Crystal & Space group & Case & Functional & Result \\
\hline
Cu4Ni4Pt (100) & I4/mmm & t_film = 15.2 Å & HSE & calculated energy gap 0.00 eV \\
Ni2Mg & Fd-3m & Co dopant on a Ni site (Co_{Ni}), 1 out of 16 & GGA-PBEsol & DOS within ~0.4 eV of EF 0.915 states/eV per atom; electron spin polarization in an energy window around EF -7.40 %; max. atomic spin moment ms 1.097 Bohr magnetons \\